First-principles data

A pair made of substitutional lanthanum on the hafnium site and substitutional aluminum on the hafnium site in monoclinic hafnium dioxide (ground-state configuration in each charge state) was studied in HSE06 (remark: not checked against measurements), where its charge-state -2 relaxation volume, Fermi level pinned to the valence band edge equals 9.4 Å3, its relaxation volume ΔV<sub>rel</sub> of the -2 charge state, Fermi energy at the conduction band edge equals 9.3 Å3, its rate of change of the formation energy with equibiaxial tensile strain in (001), charge -2, Fermi level at the top of the valence band equals -133 meV/% and its strain coefficient of the formation energy for uniaxial stress along [100], tension positive, charge state q = -2, E<sub>F</sub> = VBM equals -134 meV/%.
The band of the Si-O stretch of OH bonded to Ru and Si (one mode per cell) at the reacting site before the step O-Ru(EtCp)* + N2H4 → O-Ru(NHNH2)* + EtCpH (earlier: Ru(EtCp)(dmpd) binds at O-H and loses dmpd as Hdmpd; dmpd = 2,4-dimethylpentadienyl) on OH-terminated α-cristobalite SiO<sub>2</sub>(101) with 4.9 single Si-OH groups per nm² (A<sub>cell</sub> = 1.6 nm²) was studied in r2SCAN+rVV10 (remark: such values missed their lab check in r2SCAN+rVV10), where its vibrational frequency in the harmonic approximation equals 861 1/cm and its harmonic frequency with H replaced by D equals 857 1/cm.
the reaction NiCp(NO)(g) + 1/2 (CH3)3CNH2(g) → Ni(s) + 9/4 C2H4(g) + 3/2 HCN(g) + CO(g) was studied in CCSD(T) with measured sublimation enthalpies, where its ΔH(298 K) of reaction equals 1.19 eV.
The band of the Si-N stretch of NH2 bonded to Si (mixed with the motion of the slab's own bonds; 4 modes per cell) at the reacting site before the step N-H* + Hf(MeCp)2Me(OMe) → N-Hf(MeCp)2(OMe)* + CH4 on β-Si<sub>3</sub>N<sub>4</sub>(0001) with 6.0 NH<sub>2</sub>/nm² and 6.0 NH/nm² (A<sub>cell</sub> = 1.5 nm²) was studied in rev-vdW-DF2, where its average bond length for the stretching mode equals 1.741 angstrom.
Within PBEsol, the band of the symmetric C-H stretch of CH3 bonded to three Mo (one mode per cell) at the reacting site after the step GaMe3 → GaMe2* + Me* on bare (110)-oriented Mo (A<sub>cell</sub> = 1.1 nm²) (remark: the product may have lower forms) is found to have an average bond length for the stretching mode of 1.135 angstrom.
A pair made of substitutional germanium and substitutional gold in diamond cubic elemental silicon (charge +1, spin 1, about Cs symmetry, nucleus: Au with 3 Si at 2.43 Å and 1 Ge at 2.57 Å, part of the defect and with the most spin) was studied in DD-PBE0 on HSE06 geometries (remark: transition-metal guests' couplings missed their lab check; the ground state is unsure; the orbital term is left out, and may be large), where its ¹⁹⁷Au isotropic hyperfine coupling constant equals -29.9 MHz and its ¹⁹⁷Au hyperfine anisotropy parameter (A<sub>∥</sub> − a<sub>iso</sub>)/2 equals -9.05 MHz.
Within optB88-vdW//rev-vdW-DF2, HCOOH adsorbed on the Ir(111) surface with 3.1 preadsorbed acetylacetonate ligands per nm² (1.61 nm² cell, acac: acetylacetonate) (remark: the same calculation in rev-vdW-DF2 missed its lab check on clean surfaces; the layer rearranges into a lower form than its reference; the layer has a lower arrangement that the search missed; the search may have missed a lower arrangement of the layer; the clean surface's cell may differ in width; it binds differently on the clean surface) is found to have a change in adsorbate binding energy from the clean surface (positive = weakened, negative = strengthened) of 0.01 eV.
Gold at an interstitial site in alpha-aluminium oxide (space group No. 167) (ground-state configuration in each charge state) was studied in DD-r2SCAN (remark: a doubtful state; not checked against measurements), where its charge-state -1 relaxation volume, Fermi level pinned to the valence band edge equals 26.0 Å3, its relaxation volume ΔV<sub>rel</sub> of the -1 charge state, Fermi energy at the conduction band edge equals 18.0 Å3, its rate of change of the formation energy with equibiaxial tensile strain in (001), charge -1, Fermi level at the top of the valence band equals -737 meV/%, its strain derivative of the defect formation energy for uniaxial stress along [100] (tensile strain positive), charge state -1, E<sub>F</sub> at the VBM, minimum over defect orientations equals -350 meV/% and its upper limit over orientations of the formation energy vs. tensile strain slope, uniaxial stress along [100], charge -1, Fermi energy at the valence band edge equals -193 meV/%.